First-principles data

Q: What does harmonic transition-state theory on RPBE//rev-vdW-DF2 give for the TiI4* + AlCl3* ⟶ AlCl3I* + TiI3* step at the Al-terminated γ-TiAl (110) slab (remark: may include the slab's own magnetism; an adsorbed state has a lower form, perhaps behind a barrier; DFT didn't follow the whole path)?
A: The base-10 logarithm of the per-site forward rate constant in s⁻¹ at 200 °C and unit coverages is 7.9, the base-10 logarithm of the per-site forward rate constant in s⁻¹ at 300 °C and unit coverages is 8.6 and the base-10 logarithm of the per-site forward rate constant in s⁻¹ at 400 °C and unit coverages is 9.1.

Task: estimate the r2SCAN+rVV10//rev-vdW-DF2 result for a layer of atomically adsorbed carbon on the Si termination of ZrSi2(021) (axis convention c < a < b) (0.92 nm² cell) (remark: not checked against measurements; the surface itself rearranges; lies above a mixture of thinner and denser layers in rev-vdW-DF2).
Answer: average formation energy per adsorbate at a coverage of 6.6 nm⁻², relative to gas-phase CH4 and H2 2.07 eV

Q: What does r2SCAN ΔSCF give for a hydroxyl's O at interstitial H (charge -1; with two electrons trapped on metals) in In-Zn-O in the amorphous phase (In:Zn at. ratio 1:2) (remark: a learned potential made the glass; without the cell's charged background, about 0.2 eV higher per unit of positive charge; most sites may ionize in a larger cell; some sites include a lasting rearrangement of the glass; most sites are probably less stable than at charge +1)?
A: The average O 1s chemical shift from the mean oxygen binding energy in the defect-free film (8 sites) is 1.16 eV, the shift in O 1s core-electron binding energy (ΔCEBE) from the O average of the film without defects, minimum of 8 sites is 0.57 eV and the ΔBE(O 1s) relative to the O mean in the defect-free film (max of 8 sites) is 2.10 eV.

Task: estimate the transition-state theory on rev-vdW-DF2//r2SCAN+rVV10 result for the reaction C4H9S* → C4H8 + SH* at a full inhibitor layer of butanethiol (bound by BuSH + OH* → C4H9S* + H2O; 4.1 per nm²) on amorphous MoO3 with an OH density of 4.1 nm⁻², as a model of native Mo oxide (1.46 nm² cell) (remark: r2SCAN+rVV10 missed its lab check on layers' densities and losses; its electronic state is in doubt; may be too low, as electrons probably enter the slab's coarsely sampled conduction band; one patch of a glass that a learned potential made).
Answer: Arrhenius Ea,fwd at 250 °C 1.90 eV, log10(kf/s⁻¹) at 250 °C -4.7 and common logarithm of the rate coefficient for the reverse process (per second) at 250 °C 1.7

Task: estimate the r2SCAN (VASP) result for H interstitial at the (111) ISF in aluminum (Al) [Fm-3m] (remark: not checked against measurements).
Answer: defect–fault interaction energy at the energetically preferred fault site, negative if attractive -0.036 eV and minimum segregation energy among sites near the fault, negative if attractive -0.042 eV

Task: estimate the r2SCAN+rVV10 result for an adsorbed Ru monomer on compressively strained Cu(111) (3%, biaxial).
Answer: shortest adatom–Cu bond length at the saddle point of the hop with the lowest activation energy 2.42 angstrom, height above the topmost atom of the clean surface at the saddle point of the lowest-barrier hop 1.91 angstrom, Bader partial charge at the lowest-barrier hop's transition state 0.14 e and magnitude of the adatom's Hirshfeld magnetic moment (spin only) at the easiest hop's transition state 2.60 μ_B

Q: What does HSE06 ΔSCF on r2SCAN+rVV10 geometries give for a Cl atom (in Cl3Hf; bonded to Hf; accepting an H bond from N; one of 3 alike) of the adsorbed product of the step N-H* + HfCl4 → N-HfCl3* + HCl on GaN(10-10), with one NH2 on each top Ga and one H on each top N (coverage 1.01 per nm²) (remark: not checked against measurements; the product may have lower forms)?
A: The Cl 2p3/2 binding energy minus that of Cl bonded to Hf in gaseous HfCl4 is -3.38 eV.

Task: estimate the HSE06 on r2SCAN geometries result for an O atom (bonded to 2 In and 1 Ga; 2.77 Å from the defect) at an O vacancy (charge +2; the missing O was bonded to 3 In and 1 Zn; nearest metals Zn at 2.1 Å, In at 2.4 Å, In at 2.7 Å, In at 2.8 Å and Ga at 3.2 Å) in amorphous oxide with a metal composition of In:Ga:Zn = 4:1:1 (remark: such values missed their lab check; a learned potential made the glass; includes a lasting rearrangement of the glass; the sign means little, as η is near 1).
Answer: C_Q(¹⁷O) 4.02 MHz

Task: estimate the GGA-PBEsol result for a 2-atom copper nucleus on the surface of monolayer MoSe2 (lowest form found, unreacted with the surface) (remark: the same calculation in r2SCAN+rVV10 missed its lab check).
Answer: Eb = [n E_adatom/slab − E_cluster/slab − (n − 1) E_slab]/n 0.37 eV, detachment energy of one atom to an isolated adatom 0.73 eV, energy per atom above the bulk-metal reference 2.08 eV and per-atom atomisation energy of the adsorbed cluster into gas-phase atoms, leaving the clean slab 1.99 eV

Task: estimate the RPBE on r2SCAN geometries result for tantalum diffusion via vacancies in hafnium nitride (HfN) [Fm-3m] (on Hf's site, paired with a vacancy of Hf) (remark: not checked against measurements; activation energies built on it missed their lab check).
Answer: migration barrier in all three dimensions 4.34 eV and energy of the highest solute–vacancy exchange transition state above the lowest-energy solute–vacancy pair 4.34 eV

Task: estimate the HSE result for an O atom (bonded to 2 Si at 1.61 to 1.63 Å with an angle of 166°; 1.6 Å from the defect's centre; 0.4 Å into the amorphous SiO2 from the interface) at a Si dangling bond (backed by two Si and one O) (charge 0; spin moment 1 μB; 0.8 Å into the Si from the interface) in a stack of SiO2 on (001)-oriented Si with 1.5% compressive biaxial strain applied (remark: one small model of the interface).
Answer: O IAO charge (ground state) -0.90 e

Task: estimate the DFT-LDA result for Hf0.5Zr0.5O2 (polar orthorhombic, No. 29) doped with Ga and Ta on 3.12% and 3.12% of the cation sites respectively (stress-free, one quasi-random Hf15Zr15GaTaO64 cell, uniform polarization reversal with oxygen crossing the cation planes, through Pbcm) (remark: the same calculation in r2SCAN+rVV10 missed its lab check; real films switch at far lower fields).
Answer: forward intrinsic coercive field (maximum-slope estimate from the switching path) 14.9 MV/cm and backward-switching intrinsic Ec, from the steepest gradient of the energy–polarization path 14.6 MV/cm

Q: What does transition-state theory on HSE06-D3(BJ)//r2SCAN+rVV10 give for the reaction O-H* + acetone → O-(acetone·H)* on amorphous SiO2 with 4.1 OH/nm² (1.45 nm² cell, gas at 10 Pa) (remark: r2SCAN+rVV10 missed its lab check on sticking probabilities; one patch of a glass that a learned potential made; the slab has a lower form)?
A: The Arrhenius activation energy for reaction from the adsorbed state (250 °C) is 1.48 eV, the log10 of the surface reaction rate constant relative to the adsorbed state, k in s⁻¹, T = 250 °C is -2.5, the common logarithm of the rate coefficient for the reverse process (per second) at 250 °C is 5.3 and the log10 of the gross forward rate per site in s⁻¹ at 250 °C, not corrected for the reverse reaction is -5.0.

Q: What does ωB97M-V//ωB97X-D3(BJ) give for the gas-phase dissociation Hhfac → CF3CCHC(O)CF3 + OH (parent molecule: hexafluoroacetylacetone (enol)) (remark: not checked against measurements)?
A: The dissociation energy at 0 K is 5.23 eV.

Q: What does ωB97M-V/C-PCM//B3LYP-D4 give for the aqueous cleavage of the Si-C bond of SiF-CH2 at a corner of the cage Si4(CH2)6, whose other corners bear H (a cluster model of SiC) by HF (3 further explicit waters, etchant at 1 mol/L, associative path) (remark: this method missed its lab check)?
A: The G(reactant complex) − G(separated reactants) at 25 °C is 38.2 kJ/mol, the Gibbs energy of the addition intermediate at 25 °C measured from the isolated reactants is 143.1 kJ/mol, the G_rel of TS2 (Si–C scission + 2 H transfers, 25 °C, zero at isolated reactants) is 182.4 kJ/mol and the Gibbs energy ΔG of the post-reactive complex relative to the reactants at infinite separation (25 °C) is -55.9 kJ/mol.

Task: estimate the r²SCAN result for an In atom (bonded to 5 O; 2.52 Å from the defect) at interstitial H (charge -1; as a hydroxyl; nearest metals In at 2.5 Å, In at 2.7 Å, Ga at 2.9 Å, In at 3.0 Å and Ga at 3.0 Å) in a-InGaZnO4 at a low density of 5.53 g/cm³ (remark: not checked against measurements; a learned potential made the glass; it may ionize in a larger cell; metals trap two of the electrons, and in HSE06 such forms are almost never as stable as charge +1; without the cell's charged background, about 0.2 eV higher per unit of positive charge; with the core hole its sign may differ).
Answer: initial-state In 1s core-level binding energy shift relative to the In average in the defect-free film -0.07 eV and initial-state In 1s core-level binding energy shift relative to the same atom in the defect-free structure 0.20 eV

Q: What does HSE give for a Ga atom (bonded to 3 O at 1.79 to 1.85 Å and 1 F at 1.90 Å; bonded to the added F; 2.7 Å into the amorphous InGaZnO4 from the interface) at an O vacancy with added F (charge +1; 1.3 Å into the amorphous InGaZnO4 from the interface) in a stack of amorphous SiO2 on amorphous InGaZnO4 (remark: one small model of the interface; includes a wider rearrangement of the stack)?
A: The Ga IAO charge (ground state) is 1.15 e.

Q: What does harmonic transition-state theory on rev-vdW-DF2 give for the reaction MoOCl4* → MoOCl3* + Cl* on Si-terminated tetragonal MoSi2(112) precovered with 19.4 Mo per nm² (1.24 nm² cell) (remark: this method missed its lab check on clean surfaces' barriers; the saddle has no imaginary mode on a rigid slab; an earlier saddle may be higher; may be too fast, as any rise to the separated fragments isn't counted)?
A: The log10 of the reactive sticking coefficient at 300 °C is 0.0.

Q: What does rev-vdW-DF2 give for a 5-layer stack of GaSe in AbbA CaaC AbbA CaaC AbbA stacking (sites lettered from the bottom, anions in capitals) (remark: not checked against measurements)?
A: The vertical distance between the adjacent surface atomic planes of layers 1 and 2, counted from the bottom is 3.220 angstrom, the vertical distance between the adjacent surface atomic planes of layers 2 and 3, counted from the bottom is 3.213 angstrom, the vertical distance between the adjacent surface atomic planes of layers 3 and 4, counted from the bottom is 3.213 angstrom and the vertical distance between the adjacent surface atomic planes of layers 4 and 5, counted from the bottom is 3.220 angstrom.

Q: What does HSE06 on r2SCAN geometries give for an O atom (bonded to 3 In at 2.05 to 2.34 Å) in In-Zn-O in the amorphous phase (In:Zn at. ratio 2:1) (defect-free, quenched sample 1) (remark: such values missed their lab check; a learned potential made the glass)?
A: The C_Q(¹⁷O) is -4.44 MHz.

Task: estimate the RPBE//rev-vdW-DF2 result for H2 adsorbed on Al/Co-terminated CoAl(110) (remark: the same calculation in rev-vdW-DF2 missed its lab check; some starts fell apart, so it may be short-lived).
Answer: Ead (negative = bound) 0.00 eV

Q: What does HSE06 on r2SCAN geometries give for an amorphous oxide with a metal composition of In:Ga:Zn = 1:2:1 (defect-free) (remark: such values missed their lab check, which had only other elements; a learned potential made the glass)?
A: The ¹¹⁵In NMR quadrupolar coupling C_Q (mean absolute value, averaged over 4 melt-quench models) is 218 MHz, the mean absolute C_Q(¹¹⁵In), min. of 4 quenched samples is 205 MHz, the largest site-averaged ¹¹⁵In C_Q magnitude among 4 quenched models is 232 MHz and the scatter (1σ) of the mean size of the quadrupole coupling C_Q of ¹¹⁵In (over 4 quenched samples) is 15 MHz.

Task: estimate the ωB97X-D3(BJ) result for gaseous P(CF3)2 (name: bis(trifluoromethyl)phosphorus).
Answer: P–C distance (center to ligand) 1.890 angstrom and angle subtended at P by two C atoms 97 deg

Q: What does HSE give for Co on In's site in zinc-blende InSb [F-43m] (remark: this charge state isn't settled)?
A: The closest cobalt–antimony distance, charge state -1 is 2.65 angstrom and the off-centre displacement of the Co atom at charge -1 is 0.07 angstrom.